r²SCAN predicts that the (10-11) surface of ScCr6Ge6 [P6/mmm] (3.8 Å film) (remark: doubtful: the cells may be in different spin or electronic states, so their differences needn't come from the stated change) has an average nearest-neighbor distance of 2.325 Å, a slab thickness d between the centres of the outermost atoms of 4.642 Å and a minimum atomic pair distance r_min of 2.120 Å.

r²SCAN gives the (110) facet of HgZnO2 [I-42d, No. 122] (film 5.3 angstroms in thickness) an average nearest-neighbor distance of 1.914 Å, a slab thickness d between the centres of the outermost atoms of 4.469 Å and a minimum atomic pair distance r_min of 1.831 Å.

r²SCAN gives the (100) surface of TaPd [P4/nmm] (4.9 Å film) an average nearest-neighbor distance of 2.680 Å, a slab thickness d between the centres of the outermost atoms of 3.457 Å and a minimum atomic pair distance r_min of 2.636 Å.

r²SCAN gives the (110) facet of Hf2Nb2CN3 [P2/m, No. 10] (film 5.3 angstroms in thickness) an average nearest-neighbor distance of 2.126 Å, a slab thickness d between the centres of the outermost atoms of 4.054 Å and a minimum atomic pair distance r_min of 2.069 Å.

r²SCAN predicts that the (10-10) facet of Ta2Ni3Ge [P6_3/mmc, No. 194] (film 12.6 angstroms in thickness) has an average nearest-neighbor distance of 2.467 Å, a slab thickness d between the centres of the outermost atoms of 11.16 Å and a minimum atomic pair distance r_min of 2.279 Å.

HSE06 predicts that the (110) facet of Tl2Cu2SnSe4 [Fmm2, No. 42] (film 12.0 angstroms in thickness) has an average nearest-neighbor distance of 2.594 Å, a slab thickness d between the centres of the outermost atoms of 11.09 Å and a minimum atomic pair distance r_min of 2.380 Å.

PBEsol predicts that the (010) facet of Bi3SeS3 [P2_1/m, No. 11] (film 3.8 angstroms in thickness) has an average nearest-neighbor distance of 2.590 Å, a slab thickness d between the centres of the outermost atoms of 2.108 Å and a minimum atomic pair distance r_min of 2.504 Å.

HSE06+D3 gives a 2D sheet of Hf4SSe6Te [Cm, No. 8] (1L) an average nearest-neighbor distance of 2.644 Å, a thickness between the outermost atoms of 3.504 Å, a lattice constant a of 3.761 Å and a b-axis length of 12.98 Å.

PBEsol predicts that the (11-20) facet of germanium monosulfide [R3m, No. 160] (film 11.3 angstroms in thickness) has an average nearest-neighbor distance of 2.435 Å, a slab thickness d between the centres of the outermost atoms of 9.369 Å and a minimum atomic pair distance r_min of 2.380 Å.

HSE06 gives the (010) facet of Cu2HgSiS3Se [Cm, No. 8] (film 7.8 angstroms in thickness) an average nearest-neighbor distance of 2.222 Å, a slab thickness d between the centres of the outermost atoms of 7.758 Å and a minimum atomic pair distance r_min of 2.057 Å.

r²SCAN predicts that the (100) facet of Pb4S2SeTe [C2/m, No. 12] (film 14.0 angstroms in thickness) has an average nearest-neighbor distance of 2.823 Å, a slab thickness d between the centres of the outermost atoms of 14.03 Å and a minimum atomic pair distance r_min of 2.624 Å.

r²SCAN gives the (11-20) facet of CaNi2Ga [P6_3/mmc, No. 194] (film 10.2 angstroms in thickness) an average nearest-neighbor distance of 2.466 Å, a slab thickness d between the centres of the outermost atoms of 8.215 Å and a minimum atomic pair distance r_min of 2.338 Å.